Simulation summary

| Compound | Space group | Case | Theory | Remark | Result |
|---|---|---|---|---|---|
| orthorhombic intermetallic Pd6Zn5In | Cmmm | - | r2SCAN | - | absorption of a small sphere in water (400 to 700 nm) 26 μm²/μm³; absorption of a small sphere in water (700 to 1350 nm) 4.9 μm²/μm³ |
| Mg3PdO2(BO3)2 | C2/m | - | r2SCAN | - | gap slope with pressure 18.5 meV/GPa; theoretical gap slope with log volume -2.79 eV; hydrostatic bulk modulus 151 GPa |
| monoclinic CsEuW2O8 (cesium europium tungsten oxide) | C2/c | - | r2SCAN | - | nearest neighbours (W–O) 1.77 Å; nearest neighbours (Eu–O) 2.36 Å; nearest neighbours (Cs–O) 2.96 Å |
| orthorhombic Y4SbSe2 | Cmcm | - | r2SCAN+rVV10 | - | bulk modulus 75 GPa |
| CoNi4Zn5 | P4/mmm | - | r2SCAN | - | width of hyperbolic range 0.00 eV; mean interband ε2 from 800 to 2500 nm 33 |
| In2GaAlSe6 | C2/c | - | HSE06 | - | theoretical least direct gap 1.41 eV; theoretical band gap with spin-orbit coupling 1.40 eV |
| tetragonal intermetallic CaZr4Rh5 | P4/mmm | - | r2SCAN | - | bulk modulus 122 GPa |
| tetragonal Ca2ScGaO (calcium scandium gallium oxide) | P4/mmm | - | r2SCAN | - | mean Bader basin volume (Ca) 13.7 Å³; mean Bader basin volume (Sc) 14.7 Å³; mean Bader basin volume (Ga) 41.9 Å³; mean Bader basin volume (O) 14.0 Å³ |
| monoclinic SrFeNpO5 (strontium iron neptunium oxide) | C2/c | 237Np nuclear gamma resonance (NGR) spectrum | r2SCAN | - | isomer shift against NpAl2 (Np) -59 mm/s |
| tetragonal intermetallic ZrTi2Al4 | I4/mmm | - | r2SCAN | metallic, and in good metals electrons carry most of the heat | electronic thermal conductivity by Wiedemann Franz at 300 K 24 W/(m K); bulk over shear modulus 1.46; longitudinal sound speed 7.43 km/s; transverse sound speed 4.45 km/s; mean sound speed 4.92 km/s; Debye temperature 568 K; minimum lattice thermal conductivity 1.4 W/(m K) |
| monoclinic intermetallic PtCu5 | Cm | - | r2SCAN | - | plasma frequency 6.59 eV; rms Fermi velocity 7.92 ×10⁵ m/s; resistivity times mean free path 9.25 ×10⁻¹⁶ Ω m²; lowest plasma frequency 6.26 eV; highest plasma frequency 6.88 eV; resistivity times mean free path along best axis 8.74 ×10⁻¹⁶ Ω m² |
| PaHSe2 | R3m | - | r2SCAN+rVV10 | - | distance to the next valence band 0.46 eV |
| monoclinic Sr2PdScO6 (strontium palladium scandium oxide) | P21/c | - | r2SCAN | - | plasma frequency 1.52 eV; rms Fermi velocity 1.62 ×10⁵ m/s; resistivity times mean free path 36.4 ×10⁻¹⁶ Ω m²; lowest plasma frequency 1.46 eV; highest plasma frequency 1.56 eV; resistivity times mean free path along best axis 34.6 ×10⁻¹⁶ Ω m² |
| monoclinic intermetallic La2Au | C2/m | - | r2SCAN | - | reflectance (450 nm) 64 %; reflectance (550 nm) 69 %; reflectance (633 nm) 70 %; reflectance (650 nm) 70 % |
| Y4IrIn3 | P4/mmm | - | r2SCAN | - | mean Bader charge (Y) 1.48 e; mean Bader charge (Ir) -2.07 e; mean Bader charge (In) -1.28 e |
| orthorhombic C5H9NO2 | P212121 | - | r2SCAN+rVV10 | - | field gradient Vzz (N) 3.52 ×10²¹ V/m²; field gradient's asymmetry (N) 0.95; quadrupole coupling size (N) 1.74 MHz; highest NQR line (N) 1.72 MHz |